First-principles data

[r²SCAN] Y5P4Te (Immm): mean Bader basin volume (Y) = 15.4 Å³, mean Bader basin volume (P) = 31.8 Å³, mean Bader basin volume (Te) = 37.0 Å³
[r²SCAN] ZnCeAsO (P4/nmm): mean Bader basin volume (Ce) = 19.1 Å³, mean Bader basin volume (Zn) = 14.1 Å³, mean Bader basin volume (As) = 27.9 Å³, mean Bader basin volume (O) = 13.0 Å³